Computed values

AuIn2Yb [Cmcm]; AM05 (remark: doubtful: it includes the strain energy of another functional's geometry); formation energy: -0.61 eV per atom